Calculated properties

Compound  Theory  Remark  Result
gaseous Mn(allyl)2  ωB97M-V//PBE0-D3(BJ)  a ground state's spin is unsure  energy of the sextet relative to the quartet 3.7 kJ/mol
gaseous RuCl3  PBE0-D3(BJ)  -  energy of the sextet relative to the quartet 29.3 kJ/mol; energy of the doublet relative to the quartet 43.3 kJ/mol